Computed values

InGaAsP (space group Cc) | r²SCAN+D3(BJ) | InGaP2–InGaAs2 mixing energy (I-42d endmembers as reference): 2.857 meV/atom
In2Ga2As3P (space group C2) | GGA-PBEsol | InGaP2–InGaAs2 mixing energy (I-42d endmembers as reference): 2.992 meV/atom